r2SCAN+rVV10 predicts that a surface O atom (bonded to In, and to Mo of the adsorbate; 0.8 Å above the adsorbate-free surface's top heavy atom) beside the adsorbed product of the step O-H* + MoO2Cl2 → O-MoO2Cl* + HCl on (111) facet of In₂O₃ in the bixbyite structure, hydroxylated to 3.4 bridging OH per nm² (coverage 0.56 per nm²) (remark: the product may have lower forms) has a r(O-In) of 2.29 angstrom and a d(O–Mo_ads) of 1.72 angstrom.